Calculated properties

NaY2S3 [P63/mmc]
functional: r2SCAN
elastic shear modulus: 37 GPa
Young modulus: 90 GPa

cupric chloride [#58]
functional: r2SCAN
ρ: 3.30 g/cm³
decomposition energy ΔEd (compound minus competing phases): 6 meV atom⁻¹
atomization energy per atom: 2.91 eV atom⁻¹
experiment: CuCl2 (C2/m): density 3386 kg/m³, or 3.386 g/cm³ (298 K), cohesive energy 192.4 kcal/mol (298 K)

LSAO [#107]
functional: HSE06
computed minimum direct band gap: 4.82 eV
ρ: 5.98 g/cm³
decomposition energy ΔEd (compound minus competing phases): 7 meV atom⁻¹
experiment: SrLaAlO4 (tetragonal, I4/mmm): density 5.93 g/cm³

TaMo2S6 [Cmcm]
functional: r2SCAN
magnetic moment: 0.0 μ_B/atom

FeInSn₂O₆ [#146]
functional: r²SCAN, from the optical spectrum
free-carrier plasma energy: 2.72 eV

BiReO₄ [#63], (111) slab
functional: r2SCAN
work function: 4.5 eV

thulium sesquitelluride [#70]
functional: r²SCAN+rVV10, harmonic
lowest cell-doubling phonon frequency (r2SCAN, negative if imaginary): 21 1/cm
highest zone-centre mode frequency from r²SCAN, neglecting LO–TO splitting: 161 1/cm
min. optical phonon freq. at Γ (DFT-r2SCAN, neg. if imag.): 34 1/cm
mean vibrational frequency from the r²SCAN functional: 101 1/cm
ZPVE (r²SCAN): 18.8 meV atom⁻¹
ω_upper/ω_lower of the lowest phonon gap (r2SCAN, 1 if none): 1

NdIrTe [#216]
functional: r²SCAN+rVV10
volume: 24 Å³/atom

Ni₇O₈ [#225], (311) slab
functional: r2SCAN
remark: may be polar
surface energy σ: 1.8 J m⁻²

MgHgZn₂Se₄ [#121]
functional: AMSET without the carriers' screening of phonons (r²SCAN's bands fitted to HSE06's, with spin-orbit coupling)
polar optical phonon (POP) fraction of intrinsic hole scattering at 600 K: 96 %
ratio of the maximum p-type power factor along the best axis to the worst-axis power factor at the same carrier concentration (AMSET, 600 K): 1.1
p-type PF_max (AMSET, best axis, 600 K): 9.1 μW/(cm K²)
p-type conductivity at p = 10¹⁹ cm⁻³ and 600 K (AMSET): 13 S/cm
hole mobility at p = 10¹⁹ cm⁻³ and 600 K (AMSET): 8 cm²/Vs

Sr3La2Al2O7(O2)2 [I4/mmm]
functional: HSE06
computed minimum direct band gap: 4.60 eV

HgGeS [#11]
functional: r²SCAN+rVV10
computed minimum direct band gap: 0.21 eV

ScHf₃S₆ [#12]
functional: r²SCAN+rVV10
width of the energy window where the principal components of Re ε differ in sign: 0.18 eV
CIELAB chroma C*ab: 23
L* colour parameter: 47
a* (+ red, − green): 20
b* (yellowness/blueness): -12
lowest plasma energy Ep over electric-field directions: 3.37 eV

magnesium silicon nitride [#33], (100) slab
functional: r2SCAN
surface energy σ: 1.9 J m⁻²

magnesite (MgCO3) [R-3c]
functional: HSE06
computed minimum direct band gap: 7.69 eV

Tl₂CuCdScTe₄ [#156], temperature: 600, bands: hse06, carriers: holes, doping: 19
functional: AMSET without the carriers' screening of phonons (r²SCAN's bands fitted to HSE06's, with spin-orbit coupling)
p-type Seebeck coefficient S (10¹⁹ cm⁻³, 600 K, AMSET): 336 uV/K
(S²σ)_max for hole doping (AMSET, T = 600 K): 5.9 μW/(cm K²)
p-type PF_max (AMSET, best axis, 600 K): 7.8 μW/(cm K²)
ratio of the maximum p-type power factor along the best axis to the worst-axis power factor at the same carrier concentration (AMSET, 600 K): 4.1
peak p-type ZT at 600 K with an assumed lattice thermal conductivity: 0.29

Sc2PdB3C3Bi [P-6]
functional: HSE06
remark: without spin-orbit coupling
computed energy band gap: 0.2 eV

CaCuVO4(OH) [P212121]
functional: r2SCAN
ΔEf: -2.2 eV atom⁻¹

CsLiGa₂S₂Cl₄ [#144]
functional: HSE06
volume: 28 Å³/atom

ScPdZn [#63], (011) slab
functional: r2SCAN
work function: 3.6 eV

Zr₃Al₃C₅ [#194]
functional: r2SCAN
magnetic moment: 0.0 μ_B/atom

BiS2 [C2/m]
functional: AMSET without the carriers' screening of phonons (r²SCAN's bands fitted to HSE06's, with spin-orbit coupling)
μn at 600 K from AMSET: 17 cm²/Vs
maximum n-type power factor at 600 K (AMSET): 7.2 μW/(cm K²)
thermoelectric power from AMSET for 10¹⁹ electrons/cm³ at 600 K: -337 uV/K
zT_max (n-type, 600 K, assumed κ_lat): 0.30
electron mobility μe at 600 K along the second-highest-mobility axis (AMSET): 11 cm²/Vs
inverse electron lifetime due to polar phonons in the impurity-free crystal at 600 K: 175.2 per ps

Bi₂SnS₄ [#166]
functional: r2SCAN
ΔEf: -0.4 eV atom⁻¹

NaLiC₁₂ [#191], spin-orbit: if heavy
functional: anisotropic Eliashberg theory in r²SCAN
Tc (anisotropic Eliashberg, r2SCAN, any SOC correction included): 1.1 K

Hf3TiNi2 [Fd-3m]
functional: r²SCAN, quasi-harmonic to first order
average linear CTE at 300 K (r2SCAN): 10.7 ×10⁻⁶ K⁻¹
mean αL (r²SCAN, 300–1000 K): 11.1 ×10⁻⁶ K⁻¹
average Grüneisen parameter at 300 K (r2SCAN): 1.82
r2SCAN thermal pressure coefficient at 300 K: 4.39 MPa/K

diholmium tritelluride [#70]
functional: an independent-particle absorption spectrum (r²SCAN+rVV10, shifted to HSE06's gap)
remark: 4f levels left out
computed absorption onset offset E_onset − Eg: 0.95 eV
optical birefringence at 589 nm: 0.088
real refractive index (589 nm): 3.70

MoP₂S₂ [#156], temperature: 300
functional: Boltzmann equation in r²SCAN+rVV10
r2SCAN BTE lattice thermal conductivity at 300 K, averaged over x, y and z: 58.19 W/mK
lowest directional κL at 300 K (r2SCAN+vdW): 0.72 W/mK
lattice thermal conductivity anisotropy ratio κ_max/κ_min at 300 K (BTE, r2SCAN): 120.18
mean relative phonon linewidth at 300 K (dispersion-corrected r2SCAN): 0.3 %
fraction of the phonon thermal conductivity carried by interband tunneling at 300 K (r2SCAN BTE): 0.00 %

Sc5Tc3B4 [Pmmm]
functional: r2SCAN
magnetic moment: 0.0 μ_B/atom

aluminium selenide [#167]
functional: r2SCAN
ΔEf: -0.9 eV atom⁻¹
experiment: Al2Se3 (phase not stated): formation enthalpy -542.7 kJ/mol (298 K)

CsZnIn₂P₃ [#40]
functional: r2SCAN
volume: 26 Å³/atom

Tb2PS [R-3m]
functional: r2SCAN
absolute reflectance anisotropy between polarizations at 555 nm: 2 points

Hf₃Co [#63]
functional: r2SCAN
bulk elastic modulus: 118 GPa